compound, space group, case, theory, result
trigonal RaMgBiH, P3m1, -, PBEsol, lowest optical phonon at the zone centre (negative if imaginary) 67.58 cm⁻¹; mean electronic relative permittivity 10.46; long-wavelength refractive index (mean over directions) 3.234
hexagonal W2P3, P-6m2, -, vdW-DF, lowest optical phonon at the zone centre (negative if imaginary) 104.8 cm⁻¹
monoclinic In2Al3GaAs4P2, Cm, external pressure of 4 GPa, GFN1-xTB (tight binding), lowest optical phonon at the zone centre (negative if imaginary) -41.72 cm⁻¹
rhombohedral CsRb2Au3As2, R-3m, -, r2SCAN, lowest optical phonon at the zone centre (negative if imaginary) 41.96 cm⁻¹; mean electronic relative permittivity 6.886; long-wavelength refractive index (mean over directions) 2.624